Calculated properties

tetragonal Fe1 Ru1 Ta1 Zr1 (P4mm) / r²SCAN / reflectance (450 nm) 52 % / reflectance (550 nm) 54 % / reflectance (633 nm) 53 % / reflectance (650 nm) 53 %
orthorhombic Pt5 Ru1 Ti2 (Pbam) / r²SCAN / reflectance (450 nm) 68 % / reflectance (550 nm) 62 % / reflectance (633 nm) 60 % / reflectance (650 nm) 60 %
orthorhombic Cu1 La2 Zn3 (Fmmm) / r²SCAN / reflectance (450 nm) 54 % / reflectance (550 nm) 64 % / reflectance (633 nm) 66 % / reflectance (650 nm) 67 %
hexagonal Mo3 Se3 Tl1 (P63/m) / r²SCAN / reflectance (450 nm) 44 % / reflectance (550 nm) 45 % / reflectance (633 nm) 39 % / reflectance (650 nm) 39 %